| formula | space group | case | theory | remark | result |
|---|---|---|---|---|---|
| Cd8S6SeTe | R3m | - | PET-OMAD-S (machine-learned potential) | - | elastic stiffness constant C44 14.32 GPa; Poisson's ratio (Hill) 0.368; longitudinal sound velocity vl (polycrystalline) 3.877 km/s; transverse elastic wave velocity in the polycrystal 1.772 km/s; Debye temperature (elastic) 200.2 K |
| ilmenite-type CdSnO3 | - | -1.2% (10-10) biaxial strain | GGA-PBEsol | - | mean atomic volume 13 A^3/atom |
| SnGeSi | P-3m1 | +4.5% biaxial strain in the (0001) plane | WC+SOC | - | N(E) within ~0.2 eV of EF 0.077 states/eV per atom |
| Ba2AgAuAs2 | P-6m2 | - | HSE | doubtful: it includes the strain energy of another functional's geometry | heat of formation -1.0 eV/atom |